Q: What does rSCAN give for Al3ZnSc2 (space group R-3m)?
A: The density of electronic states g(E) within roughly 0.2 eV on either side of the Fermi level is 0.674 states/eV per atom.